Pt3PdZr4 [Pm] was studied in DFT-r2SCAN, where its shear modulus equals 46.4 GPa, its Young's modulus equals 128 GPa, its Poisson ratio equals 0.37, its density equals 11.5 g/cm³, its hydrostatic bulk modulus equals 167 GPa and its universal anisotropy index equals 0.87. VZnMg14O16 [P4/mmm] was studied in r²SCAN+U, where its bulk over shear modulus equals 1.32, its longitudinal sound speed equals 9.31 km/s, its transverse sound speed equals 5.72 km/s, its mean sound speed equals 6.31 km/s, its Debye temperature equals 891 K and its minimum lattice thermal conductivity equals 2.6 W/(m K).